hybrid DFT (HSE06) predicts that a N atom occupying an O lattice site paired with an Y atom occupying a Zr lattice site in monoclinic zirconium(IV) oxide in P21/c, no. 14 (charge +3, spin 1/2, on the O site with 3 Zr at a mean 2.09 Å, about C1 symmetry, nucleus: O with 4 Zr at 2.13 to 2.27 Å, 2.56 Å from the atom with the most spin) has a p contribution to the site's PAW-sphere spin magnetisation of 0.014 electrons. hybrid DFT (HSE06) gives N on O's site next to interstitial Cu in α-Al2O3 in R-3c (charge +3, spin 3/2, about C1 symmetry, nucleus: O with 4 Al at 1.90 to 2.09 Å and 1 Cu at 1.98 Å, 3.9 Å from the atom with the most spin) a p contribution to the site's PAW-sphere spin magnetisation of 0.070 electrons. hybrid DFT (HSE06) gives a Li atom occupying an Al lattice site paired with the H interstitial in w-aluminium nitride (charge +1, spin 1, about Cs symmetry, nucleus: N with 3 Al at 1.85 to 1.86 Å and 1 Li at 1.90 Å, 3.37 Å from the atom with the most spin) (remark: the ground state is unsure) a p contribution to the site's PAW-sphere spin magnetisation of 0.042 electrons. hybrid DFT (HSE06) predicts that Ti on Hf's site next to interstitial O in HfO2 in Pca21 (charge +1, spin 1/2, about C1 symmetry, nucleus: O with 3 Hf at 2.05 to 2.13 Å and 1 Ti at 2.70 Å, 2.52 Å from the atom with the most spin) (remark: this charge is never the stable one; the electron may be partly the host's own) has a p contribution to the site's PAW-sphere spin magnetisation of 0.020 electrons.